Calculations on Ir3Be2Si in P-3m1 with PBEsol yield a volume of 11.4 Å³ per atom. Calculations on K3TlF4 in Pm-3m with r2SCAN yield a density-of-states mass of the electrons of 2.05 mₑ, an electron mass in the lightest direction of 0.74 mₑ, an electron mass in the heaviest direction of 0.74 mₑ, an electrons' distance to the next band at their edge of 1.57 eV, a density-of-states mass of the holes of 0.59 mₑ and a hole mass in the lightest direction of 0.61 mₑ.